Calculated properties

## NiCuCo2P2 (P-4m2, no. 115)
vdW-DF2 results
remark: doubtful: it includes the strain energy of another functional's geometry
formation energy referenced to the P4/nmm phases of CoNiP and CoCuP: 10.56 meV/atom

## trigonal Te (P3121), (0001) surface, 11.9 Å film
MS2 results
remark: doubtful: it includes the strain energy of another functional's geometry
surface formation energy: 0.33 J/m2

## SbGaSe2Te, Br substituting for Se (2-fold site) in a sheet, 1 in 8
HSE06 results
remark: doubtful: it includes the strain energy of another functional's geometry
substitution energy: 0.50 eV

## CoIrLaSi2 (I-4m2, no. 119), nickel substituting for cobalt, sublattice concentration 1/5
PET-OMat-S (machine-learned potential) results
substitution energy: 0.10 eV

## NbCu3SeTe3 (R3m, no. 160)
r2SCAN+rVV10 results
theoretical largest Eg near the Fermi energy: 1.058 eV
theoretical E_gap (HOMO-LUMO): 1.058 eV

## W2TaTi (F-43m, no. 216), (110) slab, 6.7 Å slab
r2SCAN results
WF: 4.78 eV

## MnSe2O5 (C2/c, no. 15), neutral selenium self-interstitial, 32-atom simulation cell, with respect to the elemental phases
LDA results
remark: doubtful: it includes the strain energy of another functional's geometry
formation enthalpy: 1.99 eV

## CrWB (Immm, no. 71), (100) slab, 9.1 Å slab
HISS results
theoretical E_gap: 0.00 eV

## PtBa2As2 (C2/m, no. 12), phosphorus substituting for arsenic (3-fold site), sublattice concentration 1/12
r2SCAN results
length of lattice vector a: 12.15 Å
lattice constant b: 4.290 Å
unit-cell edge length c: 11.65 Å
mean dopant–neighbour distance over the 3 closest atoms: 2.380 Å
change in cell volume per atom: -0.764 %

## AgPt3 (R-3m, no. 166), (11-20) slab, 8.3 Å slab
HSE06 results
theoretical E_gap: 0.00 eV

## Ca3Sr3As4P2 (P-62m, no. 189)
BLYP results
theoretical largest Eg near the Fermi energy: 0.229 eV
theoretical E_gap (HOMO-LUMO): 0.229 eV

## CuPd2CoO (P4/mmm, no. 123)
r2SCAN-L results
theoretical E_gap: 0.00 eV

## SnPb5S2Te4 (Pm, no. 6), sodium substituting for lead (site 3 of 5), sublattice concentration 1/10
r2SCAN results
length of lattice vector a: 7.729 Å
lattice constant b: 4.416 Å
unit-cell edge length c: 11.05 Å
mean dopant–neighbour distance over the 6 closest atoms: 3.147 Å
change in cell volume per atom: -1.649 %

## Sn2Si9C (P3m1), neutral Si vacancy (site 1 of 9), 36-atom cell
r2SCAN results
remark: doubtful: a label or description may not fit the structure that was computed
electronic DOS in a window of about ±0.4 eV centered on the Fermi energy: 0.143 states/eV per atom

## PtAg15 (P-6m2), neutral Ag vacancy (site 4 of 5), 32-atom cell
HSE06 results
electronic DOS in a window of about ±0.4 eV centered on the Fermi energy: 0.250 states/eV per atom

## Pd2ZrMg, (110) thin film, roughly 9 Å in thickness, outermost Mg sites occupied by Ga
r2SCAN results
WF: 3.95 eV

## Ag2Rb2Cs2PAs (Pm, no. 6)
HLE16 results
mh* (harmonic average over directions): 3.025 m_e

## Sn3CuAg11Sb (Pmm2, no. 25), neutral antimony on the silver site (site 5 of 6), 32-atom simulation cell, with respect to the elemental phases
PBEsol results
formation enthalpy: 1.06 eV

## GaZnCuIr (I-4m2, no. 119)
MACE-MPA-0 (machine-learned potential) results
single-crystal elastic constant C44: 65.08 GPa
Voigt-Reuss-Hill Poisson ratio ν_VRH: 0.360
speed of sound (longitudinal, polycrystalline): 4.402 km s⁻¹
aggregate shear-wave velocity VS: 2.057 km s⁻¹
Debye temperature (elastic): 288.1 K

## InCuHf2 (I4/mmm, no. 139), (100) slab, 8.8 Å slab
PBEsol results
electronic DOS in a window of about ±0.2 eV centered on the Fermi energy: 0.875 states/eV per atom

## AuAgBa4O4F2 (C2/m, no. 12)
HSE06 results
average bond length from Au to its 2 closest atoms: 1.999 Å
average bond length from Ag to its 2 closest atoms: 2.034 Å

## BeAl2Te4 (I-4), neutral Xe interstitial, 35-atom cell, from the pure elements
AM05 results
remark: doubtful: it includes the strain energy of another functional's geometry
formation enthalpy: 4.17 eV

## RbGeVCl6 (P312)
LDA results
highest spin moment of any atom: 1.877 μ_B

## tritin tetroxide (Pbam, no. 55), (100) slab, 10.9 Å slab
vdW-DF-C09 results
CBM depth below vacuum: 4.33 eV